Computed values

r2SCAN + T-matrix and Boltzmann transport gives Co_Al in w-aluminium nitride (orientation-averaged, defect charge +1, spin moment 5 μB, concentration 1·10²⁰ cm⁻³, neglecting scattering by free electrons and holes) (remark: this method missed its lab check on dopants that give free carriers; the defect's scattering is probably a little low; leaves out scattering by the defect's spin or reorientation) a lattice thermal conductivity (T = 300 K, boundary mean free path Λb = 20 nm) of 29.1 W m-1 K-1, a lattice thermal conductivity (T = 300 K, boundary mean free path Λb = 100 nm) of 61.9 W m-1 K-1 and a lattice thermal conductivity (T = 300 K, boundary mean free path Λb = 1000 nm) of 113 W m-1 K-1. HSE06 (partly with r2SCAN force constants) + T-matrix and Boltzmann transport predicts that the N vacancy in w-indium mononitride (direction-averaged, defect charge +1, carrier-phonon scattering not included) (remark: the same calculation in r2SCAN missed its lab check on dopants that give free carriers; the defect's scattering is probably a little low; a lower structure may have been missed; this charge state may not be the stable one) has a phononic thermal conductivity at 300 K with 1 × 10¹⁷ defects per cubic centimeter of 132 W m-1 K-1, a phononic thermal conductivity at 300 K with 1 × 10¹⁸ defects per cubic centimeter of 126 W m-1 K-1, a phonon thermal conductivity at 300 K and a defect density of 1 × 10¹⁹ cm⁻³ of 95.8 W m-1 K-1, a lattice thermal conductivity (LTC) with 1 × 10^20 defects/cm^3 at T = 300 K of 44.4 W m-1 K-1 and a lattice thermal conductivity κL (300 K, 1e21 defects/cm³) of 15.5 W m-1 K-1. r2SCAN + T-matrix and Boltzmann transport predicts that Fe_Ga in zinc-blende gallium(III) antimonide (charge state -1, 4 unpaired electrons, free-carrier scattering neglected) (remark: this method missed its lab check on dopants that give free carriers; the defect's scattering is probably a little low; leaves out scattering by the defect's spin or reorientation) has a phononic thermal conductivity at 300 K with 1 × 10¹⁷ defects per cubic centimeter of 36.2 W m-1 K-1, a phononic thermal conductivity at 300 K with 1 × 10¹⁸ defects per cubic centimeter of 36.0 W m-1 K-1, a phonon thermal conductivity at 300 K and a defect density of 1 × 10¹⁹ cm⁻³ of 33.7 W m-1 K-1, a lattice thermal conductivity (LTC) with 1 × 10^20 defects/cm^3 at T = 300 K of 23.7 W m-1 K-1 and a lattice thermal conductivity κL (300 K, 1e21 defects/cm³) of 10.4 W m-1 K-1. PBEsol (partly with r2SCAN force constants) + T-matrix and Boltzmann transport gives Mn on In's site in zinc-blende InAs in F-43m (charge -1, 5 unpaired electrons, no free-carrier scattering) (remark: the same calculation in r2SCAN missed its lab check on dopants that give free carriers; the defect's scattering is probably a little low; leaves out scattering by the defect's spin or reorientation; the change in the bonds probably reaches beyond the atoms calculated; the host's gap nearly or wholly closes in this functional) a phononic thermal conductivity at 300 K with 1 × 10¹⁷ defects per cubic centimeter of 20.8 W m-1 K-1, a phononic thermal conductivity at 300 K with 1 × 10¹⁸ defects per cubic centimeter of 20.7 W m-1 K-1, a phonon thermal conductivity at 300 K and a defect density of 1 × 10¹⁹ cm⁻³ of 19.8 W m-1 K-1, a lattice thermal conductivity (LTC) with 1 × 10^20 defects/cm^3 at T = 300 K of 15.1 W m-1 K-1 and a lattice thermal conductivity κL (300 K, 1e21 defects/cm³) of 7.59 W m-1 K-1. HSE06 (partly with r2SCAN force constants) + T-matrix and Boltzmann transport gives Ga on C's site in 4H-SiC in P63mc (4H polytype, hexagonal (h) C site, neutral, 1 unpaired electron, averaged over directions) (remark: the same calculation in r2SCAN missed its lab check; leaves out scattering by the defect's spin or reorientation; rough, as it's largely extrapolated to long waves; rough, as its electronic state depends on the k-points) a lattice thermal conductivity κL (300 K, 1e21 defects/cm³) of 40.7 W m-1 K-1. PBEsol (partly with r2SCAN force constants) + T-matrix and Boltzmann transport gives N_i in wurtzite beryllium monoxide (net charge -1 per defect, number density 1 x 10^20/cm^3, scattering by free charge carriers excluded) (remark: the same calculation in r2SCAN missed its lab check on dopants that give free carriers; the defect's scattering is probably a little low) an in-plane (⊥ c) lattice thermal conductivity at 300 K of 165 W m-1 K-1 and a κph(300 K) along c of 162 W m-1 K-1. r2SCAN + T-matrix and Boltzmann transport gives Ta on Al's site in zinc-blende AlAs in F-43m (charge +2, no free-carrier scattering, 1e20 defects/cm³) (remark: this method missed its lab check on dopants that give free carriers; the defect's scattering is probably a little low) a lattice thermal conductivity at 300 K with defect scattering from force-constant changes only of 44.2 W m-1 K-1. PBEsol (partly with r2SCAN force constants) + T-matrix and Boltzmann transport gives Se_C in diamond (carbon) (net charge: +1, unpaired electrons: 1, free-carrier scattering omitted) (remark: the same calculation in r2SCAN missed its lab check on dopants that give free carriers; leaves out scattering by the defect's spin or reorientation; rough, as it's largely extrapolated to long waves; from a small supercell, whose images affect the defect strongly) a lattice thermal conductivity κL (300 K, 1e21 defects/cm³) of 76.9 W m-1 K-1. r2SCAN + T-matrix and Boltzmann transport gives interstitial Au in zinc-blende InP in F-43m (charge +1, no free-carrier scattering, 1e20 defects/cm³) (remark: this method missed its lab check on dopants that give free carriers; the defect's scattering is probably a little low) a phonon thermal conductivity at 300 K including only the defect's force-constant perturbation and not its mass of 20.4 W m-1 K-1. PBEsol (partly with r2SCAN force constants) + T-matrix and Boltzmann transport gives W_Ga in beta-gallium sesquioxide in C2/m, monoclinic (octahedral Ga site, charge state +2, 1 unpaired electron, no free-carrier scattering, 1×10²⁰ cm⁻³, axes b < c < a) (remark: the same calculation in r2SCAN missed its lab check on dopants that give free carriers; the defect's scattering is probably a little low; leaves out scattering by the defect's spin or reorientation) an a-axis phonon thermal conductivity at 300 K of 10.1 W m-1 K-1, a phonon thermal conductivity in the b direction at 300 K of 16.3 W m-1 K-1 and a lattice thermal conductivity κL along c* at 300 K of 13.1 W m-1 K-1. HSE06 (partly with r2SCAN force constants) + T-matrix and Boltzmann transport gives Ti_In in ZnInGaO4 (IGZO) in R3m, rhombohedral (ordered host, 1×10²⁰ defects per cm³ in charge state +1, excluding free-carrier scattering) (remark: the same calculation in r2SCAN missed its lab check on dopants that give free carriers; the defect's scattering is probably a little low; the real, disordered material conducts heat much less well) a κph(300 K) along c of 16.3 W m-1 K-1. r2SCAN + T-matrix and Boltzmann transport gives B_In in cubic diindium trioxide (boron relaxed away from the ideal C2 indium position, +2 charged defects at 1×10²⁰ per cm³, scattering by free carriers omitted) (remark: this method missed its lab check on dopants that give free carriers; the defect's scattering is probably a little low) a lattice thermal conductivity (T = 300 K, boundary mean free path Λb = 20 nm) of 3.07 W m-1 K-1, a lattice thermal conductivity (T = 300 K, boundary mean free path Λb = 100 nm) of 4.65 W m-1 K-1 and a lattice thermal conductivity (T = 300 K, boundary mean free path Λb = 1000 nm) of 7.51 W m-1 K-1.